| compound | space group | method | density [g/cm^3] | average nearest-neighbor distance ⟨dNN⟩ [angstrom] | a [angstrom] | c lattice constant [angstrom] | mean distance between the niobium site and the 4 closest atoms [angstrom] |
|---|---|---|---|---|---|---|---|
| Ba3HfNb2O9 | P4/mmm | r2SCAN | 7.279 | 2.224 | 4.115 | 12.40 | 2.051 |